- monoclinic MgBe₂S₃ in Cc, point defect P_S: the study of a defect (r²SCAN, along one configuration coordinate) Huang–Rhys parameter S of the defect center 9.5, width of the acceptor-related luminescence band at room temperature 0.45 eV
- orthorhombic MgSb₂S₄ in Pnma, point defect Sn_Sb: the study of a defect (r²SCAN, along one configuration coordinate) Huang–Rhys parameter S of the defect center 17.9
- cubic ordered AlSb₀.₇₅As₀.₂₅ in P4̄3m, point defect Sn_Sb: the study of a defect (r²SCAN+rVV10, along one configuration coordinate) Huang–Rhys parameter S of the defect center 4.7, width of the acceptor-related luminescence band at room temperature 0.22 eV
- orthorhombic Zn₂Al₂Se₅ in Cmc2₁, point defect As_Se: the study of a defect (r²SCAN, along one configuration coordinate) Huang–Rhys parameter S of the defect center 10.0, width of the acceptor-related luminescence band at room temperature 0.36 eV
- orthorhombic Li₂AgI₃ in Cmc2₁, point defect Te_I: the study of a defect (r²SCAN+rVV10, along one configuration coordinate) Huang–Rhys parameter S of the defect center 9.8, width of the acceptor-related luminescence band at room temperature 0.27 eV
- monoclinic Cd₃Se₂S in Cc, point defect As_Se: the study of a defect (r²SCAN+rVV10, along one configuration coordinate) Huang–Rhys parameter S of the defect center 15.4, width of the acceptor-related luminescence band at room temperature 0.30 eV
- orthorhombic silicon(IV) selenide in Ibam, point defect As_Se: the study of a defect (r²SCAN+rVV10, along one configuration coordinate) Huang–Rhys parameter S of the defect center 6.0, width of the acceptor-related luminescence band at room temperature 0.31 eV
- monoclinic Ga₂AlTe₃ in C2/m, point defect Sb_Te: the study of a defect (r²SCAN+rVV10, along one configuration coordinate) Huang–Rhys parameter S of the defect center 8.1, width of the acceptor-related luminescence band at room temperature 0.24 eV
- monoclinic Ba₃PtZrSe₂S₄ in Cc, point defect K_Ba: the study of a defect (r²SCAN, along one configuration coordinate) Huang–Rhys parameter S of the defect center 14.6, width of the acceptor-related luminescence band at room temperature 0.32 eV
- triclinic BiSc₄IrSb₄I₃₀ in P1, point defect Mg_Sc: the study of a defect (r²SCAN+rVV10, along one configuration coordinate) Huang–Rhys parameter S of the defect center 13.8, width of the acceptor-related luminescence band at room temperature 0.27 eV
- orthorhombic ordered PbZr₀.₄Ti₀.₆O₃ in Pmm2, point defect Tl_Pb: the study of a defect (r²SCAN, along one configuration coordinate) Huang–Rhys parameter S of the defect center 22.8